Formula	Space group	System	Theory	Remark	Formation energy from the elements [eV per atom]
ordered In0.5Ga0.5	C2/m	-	revPBE	-	0.0
Li2AgBi	Cmcm	-	r²SCAN	-	-0.4
SnZrO3	Pm-3m	-	GGA-PBE	-	-2.3
Pb2TaSnO6	P4/mmm	-	SevenNet-l3i5 (machine-learned potential)	-	-1.7
SnCO4	Cc	-	GGA-PBE	-	-1.2
InGaAl2O6	R3	-	PW91	doubtful: it includes the strain energy of another functional's geometry	-2.3
ordered TiSi0.75Ge0.25	P2/m	-	AM05	doubtful: it includes the strain energy of another functional's geometry	-0.6
InNa3S2	Pmmm	-	r²SCAN	doubtful	-0.8
Na4SnO3	Cc	-	GGA-PBEsol	-	-1.4
Mo2Ir2NiSi4	P3m1	-	GGA-PBEsol	-	-0.2
SiSH2	P4/mmm	-	PET-OMAD-S (machine-learned potential)	-	0.1
Hf3Ti3Al6C10	P-3m1	-	r²SCAN	doubtful: it includes the strain energy of another functional's geometry	-0.7
ordered In0.8Al0.2Sb	Cm	-	GGA-PBE	doubtful: it includes the strain energy of another functional's geometry	-0.1
Sr2ZrPbO6	P4/mmm	-	DFT-LDA	doubtful: it includes the strain energy of another functional's geometry	-2.8
ordered In0.5Al0.5Sb	R3m	-	DFT-LDA	-	-0.1
NbSSe	P3m1	-	DFT-LDA	doubtful: it includes the strain energy of another functional's geometry	-1.0
FePt2Ni	Cmmm	-	DFT-LDA	-	-0.1
Mn2AlSb	P2_1	-	PET-OMat-S (machine-learned potential)	-	0.0
CdSnGe2O7	C2	-	GGA-PBEsol	-	-1.6
PbZn3S4	R3m	-	MACE-MPA-0 (machine-learned potential)	-	-0.7
TiCrAlC	P3m1	P3m1 order with 33% unlike pairs	GGA-PBE	doubtful: it includes the strain energy of another functional's geometry	-0.5
Al7N2P3As2	Cm	-	SevenNet-0 (machine-learned potential)	-	-0.6
SnS2O6	Pa-3	-	GGA-PBE	-	-1.2
Sr2ZrTiO6	Pmm2	-	GGA-PBEsol	-	-3.3